When gas-phase ligand exchange between Ta(CH3)3Cl2 and Si2H6 to form TaH(CH3)2Cl2 and CH3SiH2SiH3 is calculated with transition-state theory with Eckart tunneling on ωB97M-V//ωB97X-D3(BJ) (remark: not checked against measurements), the log₁₀ reaction probability per collision (100 °C, high-pressure limit) is -22.2, the log₁₀ reaction probability per collision (200 °C, high-pressure limit) is -18.8, the log₁₀ reaction probability per collision (300 °C, high-pressure limit) is -16.5 and the log₁₀ reaction probability per collision (400 °C, high-pressure limit) is -14.9.

We ran PBEsol on the band of the umbrella of SiH3 bonded to Si (one mode per cell) at the reacting site after the step Si2H6(g) → Si2H5* + H* (at neighbouring atoms of two dimers in one row (bare Si and bare Ge)) on clean (2 × 1) Si(001) surface (A_cell = 2.4 nm²) (remark: not checked against measurements; the product may have lower forms) and found that its IR band intensity per simulation cell (electric field along the surface normal) is 12 km/mol.

When layered perovskite Sr4Ti3O10 (Ruddlesden-Popper type) with Zr occupying 1 of the Ti sites in every 2 formula units (fully relaxed, space group C2/m) is calculated with DD-PBE0 on r2SCAN+rVV10 geometries (remark: not checked against measurements), the calculated VBM–CBM gap is 3.6 eV.

We ran r2SCAN on AlN (aluminum nitride) [P6_3mc] (wurtzite, [2-1-10] tension under constant 2 GPa hydrostatic tensile stress, other stress components relaxed, stress and strain relative to the hydrostatic state) (remark: not checked against measurements) and found that its ideal strength in tension (first peak of the true stress vs. strain curve) is 37.9 GPa and its engineering strain at the peak of the tensile stress–strain curve is 18.2 %.

We ran r2SCAN on the O_i-O_i associate in cubic yttria (most favourable atomic arrangement for each defect charge) (remark: the pair may not be bound; the supercell may bias an open shell's anisotropy; not checked against measurements) and found that its minimum eigenvalue of the elastic dipole tensor P(q = +2), electron chemical potential at the VBM (positive for a defect that expands the host) is 10.0 eV, its intermediate principal double-force moment of the defect (elastic dipole, positive = expansive), charge +2, Fermi level at the top of the valence band is 17.7 eV and its most positive principal value of the elastic dipole tensor for charge state +2, Fermi level pinned at the VBM (positive for an expansive defect) is 23.6 eV.

We ran PBEsol + transition-state theory with r2SCAN vibrations on the homoepitaxial Cu adatom on fcc Cu(210) (bulk-terminated surface) (remark: the same calculation in r2SCAN missed its lab check; this ideal face wouldn't be stable in equilibrium) and found that its log₁₀(D∥ / cm² s⁻¹) of the defect at 300 °C, parallel to [001] is -8.2.

We ran r2SCAN on an O atom (bonded to 2 In and 1 Ga; 1.67 Å from the defect) at an O vacancy holding two H (charge +2; as one H on metal and a hydroxyl; the missing O was bonded to 1 In and 3 Ga; nearest metals Ga at 1.9 Å, Ga at 2.2 Å, Ga at 2.3 Å, In at 2.5 Å and Ga at 3.6 Å) in amorphous ternary oxide containing indium and gallium in a mole ratio of 1 to 5 (remark: such values missed their lab check; a learned potential made the glass) and found that its ¹⁷O quadrupole coupling C_Q (eQV_zz/h) is 4.11 MHz and its electric field gradient asymmetry parameter is 0.65.

When Pca2₁ HfO2 with 37.5% Ce on the cation sites (fully relaxed, one Hf20Ce12O64 SQS, uniform shift-across (SA) switching path through Pbcm, O passing through the cation planes) is calculated with r2SCAN+rVV10 (remark: the polar phase is strongly distorted), the V‡ per cation site is 35.45 Å3 and the calculated VBM–CBM gap (at the transition state) is 1.9 eV.

We ran ωB97X-D3(BJ) on gaseous Sb(vinyl)Cl2 (name: dichloro(vinyl)antimony) and found that its Hirshfeld partial charge on antimony is 0.45 e, its Hirshfeld charge on the vinyl group is -0.07 e and its Hirshfeld partial charge on each chlorine atom is -0.19 e.

We ran LAK on r2SCAN geometries on an In atom (bonded to 6 O at 2.11 to 2.49 Å) in amorphous In-Ga-Zn-O (In:Ga:Zn = 2:2:1) (quenched structure 2, no defects) (remark: such values missed their lab check, which had only other elements; a learned potential made the glass) and found that its ¹¹⁵In quadrupole coupling C_Q (eQV_zz/h) is -106 MHz.

When one Co atom on a free-standing 1H-WSe2 sheet missing one complete WSe_6 trigonal prism (as-landed position, N_sheet = 74 with PBC) is calculated with r2SCAN+rVV10, the E_HOMO vs. vacuum level on the side with the atom is -5.35 eV and the absolute LUMO level on the vacuum scale, atom side is -5.09 eV.

We ran B2GP-PLYP-D3(BJ)//ωB97X-D3(BJ) on the gas-phase dissociative ionization e⁻ + RuCpH(CO)2 → RuCpH(CO)⁺ + CO + 2 e⁻ (remark: not checked against measurements) and found that its reaction threshold energy from thermochemistry at 0 K is 10.03 eV.